Calculated properties

Calculations on the gas-phase reaction SnH2I2 → SnH2I + I with r2SCAN-D4//PBE0-D3(BJ) yield a bond dissociation enthalpy at 298 K of 249.0 kJ/mol.
With ωB97M-V//PBE0-D3(BJ), we obtain for the gas-phase reaction SiH2(NMe2)2 → SiH2(NMe2) + NMe2 (remark: not checked against measurements) a bond dissociation enthalpy at 298 K of 391.1 kJ/mol, a reaction Gibbs energy, ΔrG, at T = 298 K and p = 1 bar of 333 kJ/mol, a reaction Gibbs energy, ΔrG, at T = 500 K and p = 1 bar of 292 kJ/mol and a reaction Gibbs energy, ΔrG, at T = 700 K and p = 1 bar of 251 kJ/mol.
Calculations on the gas-phase reaction SnH2Me2 → SnHMe2 + H with ωB97M-V//PBE0-D3(BJ) yield a bond dissociation enthalpy at 298 K of 319.5 kJ/mol, a reaction Gibbs energy, ΔrG, at T = 298 K and p = 1 bar of 283 kJ/mol, a reaction Gibbs energy, ΔrG, at T = 500 K and p = 1 bar of 258 kJ/mol and a reaction Gibbs energy, ΔrG, at T = 700 K and p = 1 bar of 232 kJ/mol.
Calculations on the gas-phase reaction Fe(CO)4(NCMe) → Fe(CO)3(NCMe) + CO (NCMe: acetonitrile) with CCSD(T)//PBE0-D3(BJ) (remark: a ground state's spin is unsure; a large T1 diagnostic) yield a bond dissociation enthalpy at 298 K of 135.7 kJ/mol.
Calculations on the gas-phase reaction GaCl2(NH2) → GaCl2 + NH2 with PBE0-D3(BJ) (remark: not checked against measurements) yield a bond dissociation enthalpy at 298 K of 349.3 kJ/mol and a reaction entropy at 298 K and 1 bar of 158 J/(mol K).
With ωB97M(2)//PBE0-D3(BJ), we obtain for the gas-phase reaction Ga(hmds)3 → Ga(hmds)2 + hmds (hmds: bis(trimethylsilyl)amido) (remark: not checked against measurements) a bond dissociation enthalpy at 298 K of 398.9 kJ/mol.
Calculations on the gas-phase reaction Fe(CO)4(py) → Fe(CO)4 + pyridine (py: pyridine) with PBE0-D3(BJ) (remark: this method missed its lab check; a ground state's spin is unsure) yield a bond dissociation enthalpy at 298 K of 105.9 kJ/mol and a reaction entropy at 298 K and 1 bar of 189 J/(mol K).
With ωB97M-V//PBE0-D3(BJ), we obtain for the gas-phase reaction Ni(CO)3(NCMe) → Ni(CO)2(NCMe) + CO (NCMe: acetonitrile) (remark: this method missed its lab check; unsure, as CCSD(T) disagrees) a bond dissociation enthalpy at 298 K of 88.8 kJ/mol, a reaction Gibbs energy, ΔrG, at T = 298 K and p = 1 bar of 41 kJ/mol, a reaction Gibbs energy, ΔrG, at T = 500 K and p = 1 bar of 7 kJ/mol and a reaction Gibbs energy, ΔrG, at T = 700 K and p = 1 bar of -27 kJ/mol.
With PBE0-D3(BJ), we obtain for the gas-phase reaction Ni(acac)2 → Ni(acac) + acac (acac: acetylacetonato) (remark: not checked against measurements; a ground state's spin is unsure) a bond dissociation enthalpy at 298 K of 360.3 kJ/mol and a reaction entropy at 298 K and 1 bar of 229 J/(mol K).
Calculations on the gas-phase reaction GaMe2 → GaMe + Me with r2SCAN-D4//PBE0-D3(BJ) (remark: not checked against measurements) yield a bond dissociation enthalpy at 298 K of 141.4 kJ/mol.
Calculations on the gas-phase reaction WCl5(NH2) → WCl5 + NH2 with PBE0-D3(BJ) (remark: not checked against measurements; spin-orbit coupling is treated only roughly) yield a bond dissociation enthalpy at 298 K of 220.7 kJ/mol and a reaction entropy at 298 K and 1 bar of 169 J/(mol K).
With ωB97M(2)//PBE0-D3(BJ), we obtain for the gas-phase reaction Cr(CO)5(CNMe) → Cr(CO)5 + CNMe (CNMe: methyl isocyanide) (remark: this method missed its lab check) a bond dissociation enthalpy at 298 K of 207.7 kJ/mol.
With ωB97M(2)//PBE0-D3(BJ), we obtain for the gas-phase reaction Fe(MeCp)2 → Fe(MeCp) + MeCp (remark: not checked against measurements; far from the other functionals; a ground state's spin is unsure) a bond dissociation enthalpy at 298 K of 623.8 kJ/mol.
Calculations on the gas-phase reaction Hf(NEtMe)4 → Hf(NEtMe)3 + NEtMe with ωB97M(2)//PBE0-D3(BJ) (remark: not checked against measurements) yield a bond dissociation enthalpy at 298 K of 398.8 kJ/mol.
With r2SCAN-D4//PBE0-D3(BJ), we obtain for the gas-phase reaction ZnH(OMe) → ZnH + OMe (remark: not checked against measurements) a bond dissociation enthalpy at 298 K of 341.2 kJ/mol.
Calculations on the gas-phase reaction ZnEt2(NCMe) → ZnEt2 + MeCN (NCMe: acetonitrile) with ωB97M-V//PBE0-D3(BJ) (remark: not checked against measurements; a ligand is only loosely held) yield a bond dissociation enthalpy at 298 K of 19.1 kJ/mol, a reaction Gibbs energy, ΔrG, at T = 298 K and p = 1 bar of -14 kJ/mol, a reaction Gibbs energy, ΔrG, at T = 500 K and p = 1 bar of -42 kJ/mol and a reaction Gibbs energy, ΔrG, at T = 700 K and p = 1 bar of -69 kJ/mol.
Calculations on the gas-phase reaction AlF3(NCMe) → AlF3 + MeCN (NCMe: acetonitrile) with PBE0-D3(BJ) (remark: this method missed its lab check) yield a bond dissociation enthalpy at 298 K of 132.0 kJ/mol and a reaction entropy at 298 K and 1 bar of 136 J/(mol K).
With r2SCAN-D4//PBE0-D3(BJ), we obtain for the gas-phase reaction MoCl(NMe2)4 → Mo(NMe2)4 + Cl (remark: the functionals disagree widely) a bond dissociation enthalpy at 298 K of 325.4 kJ/mol.
Calculations on the gas-phase reaction MoCl5(hmds) → MoCl5 + hmds (hmds: bis(trimethylsilyl)amido) with r2SCAN-D4//PBE0-D3(BJ) (remark: not checked against measurements) yield a bond dissociation enthalpy at 298 K of 143.0 kJ/mol.
With ωB97M(2)//PBE0-D3(BJ), we obtain for the gas-phase reaction LaCl3(C2H4) → LaCl3 + C2H4 (remark: not checked against measurements) a bond dissociation enthalpy at 298 K of 63.5 kJ/mol.
With r2SCAN-D4//PBE0-D3(BJ), we obtain for the gas-phase reaction Co(MeCp)(chd) → Co(MeCp) + chd (chd: 1,3-cyclohexadiene) (remark: not checked against measurements) a bond dissociation enthalpy at 298 K of 320.8 kJ/mol.
With CCSD(T)//PBE0-D3(BJ), we obtain for the gas-phase reaction AlCl2(OSiH3) → AlCl2 + OSiH3 (remark: not checked against measurements) a bond dissociation enthalpy at 298 K of 561.1 kJ/mol.
Calculations on the gas-phase reaction In(OH)2 → In(OH) + OH with r2SCAN-D4//PBE0-D3(BJ) (remark: not checked against measurements) yield a bond dissociation enthalpy at 298 K of 187.4 kJ/mol.
Calculations on the gas-phase reaction Si(NMe2)3(OiPr) → Si(NMe2)3 + OiPr with PBE0-D3(BJ) (remark: not checked against measurements) yield a bond dissociation enthalpy at 298 K of 484.4 kJ/mol and a reaction entropy at 298 K and 1 bar of 215 J/(mol K).